Computed values

Q: What does r²SCAN give for Mo3Co (Pm-3n, #223)?
A: The lattice parameter a is 4.875 Å, the ρ_calc is 9.939 g cm⁻³, the mean NN distance is 2.510 Å and the average distance between Mo and its 14 nearest neighbours is 2.833 Å.

Task: estimate the r²SCAN result for TaPd (P4/nmm, #129) ((001)-plane biaxial strain: -3%).
Answer: lattice parameter a 3.189 Å, lattice parameter c 6.329 Å, ρ_calc 14.83 g cm⁻³, mean NN distance 2.666 Å, d_min(Pd–first shell) 2.666 Å and maximum distance from Pd to its first-shell neighbors 3.236 Å